Simulation summary

Crystal & Space group & Method & Remark & Energy of mixing from BaCoO3 and BaMnO3 in the P63/mmc structure [meV/atom] \\
\hline
Ba2MnCoO6 & P-3m1 & r²SCAN & doubtful: the cell and its end members may not have kept one structure & 20.17 \\